DFT results

quartz (SiO2) (P3221, No. 154), vacancy-fluorine pair (VO–FO), defect charge 0, C1 point symmetry by PBEsol at r²SCAN's lattice -> F–Si bond length at the defect 1.595 angstrom